Simulation summary

Mg2HfCu9 in R-3m by PBEsol → lattice constant a 4.854 Å, lattice constant c 23.82 Å
Hf4ZrS2Se8 in #156, Lu(Hf) defect (site 4 of 4), 1 in 12 by r²SCAN+D3(BJ) → lattice constant a 3.745 Å, lattice constant c 30.41 Å, mean distance from the doped site to its 6 nearest neighbours 2.743 Å, change in volume per atom -0.254 %